First-principles data

| Crystal | Symmetry | Case | Functional | Remark | Result |
|---|---|---|---|---|---|
| Sn2GeTe3 | P-3m1 | - | DFT (r2SCAN) | doubtful: so small a gap may close between the k-points | computed bandgap energy 0.03 eV |
| Rb4VS4 | P-43m | +1% biaxial strain in the (110) plane | DFT (PBE) | - | volume 33.9 Å3/atom |
| TaZrTi2Si4 | Pm | - | DFT (PBE) | - | volume 15.7 Å3/atom |
| CrSr3N3 | P6_3/m | +2% strain applied along the [0001] axis | SevenNet-l3i5 (machine-learned potential) | - | total energy per atom referenced to zero strain 0.411 meV per atom; uniaxial stress (tension positive) 0.289 GPa |
| Lu2Si2O7 (lutetium pyrosilicate) | C2/m | in the unit cell of Sc2Si2O7 | DFT (PBE) | - | lowest q = 0 optical phonon frequency ν_opt (minus sign if imaginary) 84.75 cm⁻¹ |
| Ti8C5 | R-3m | - | DFT (r2SCAN) | - | average DOS within approximately ±0.4 eV of the Fermi level 0.457 states/eV per atom |
| PbHfO3 | Amm2 | -1.2% biaxial strain in the (100) plane | DFT (r2SCAN) | - | longest O bond length in the first coordination shell 2.119 angstrom; perpendicular strain ε_⊥ along the (100) normal 0.737 % |
| Ag3LiCl4 | C2/m | +3% (001) biaxial strain | PBE+D3(BJ) | doubtful: the differences between the cells may be largely numerical noise or rounding | CBM effective mass 0.31 m_0 |